Computed values

| formula | symmetry | system | theory | remark | result |
|---|---|---|---|---|---|
| In2AlPAs2 | P3m1 | (11-20) surface, 6.3 Å thick film | DFT (PBE) | - | surface energy 0.59 J/m2 |
| In2AlP2As | P3m1 | (11-20) surface, 4.2 Å film | PBE0@PBE | - | calculated band gap 3.25 eV |
| RbKCl2 | P4/mmm | - | HSE06@PBE | - | calculated smallest direct gap 6.163 eV |
| SnSi5Ge6 | Cm | neutral missing silicon atom (V_Si) (site 4 of 5), 36-atom cell, μi = μi(pure element) | MACE-MPA-0 (machine-learned potential) | - | formation energy 2.11 eV |
| zinc-blende SiGe | F-43m | (110) surface, 3.9 Å film, hydrogen-capped | WC | - | ionization energy 4.91 eV |
| KSr2AsI2 | P-6m2 | (11-20) surface, 9.0 Å thick film | RPBE+D3 | - | ionization energy 3.05 eV |
| ThPdSn | F-43m | (110) surface, 14.2 Å thick film | TPSS | doubtful: the gap is so narrow that the bands may be crossed or inverted | calculated smallest direct gap 0.096 eV |
| γ-CuTi-type ZrAg | - | (001) surface, 6.5 Å thick film | DFT-LDA | doubtful: it includes the strain energy of another functional's geometry | surface energy 2.72 J/m2 |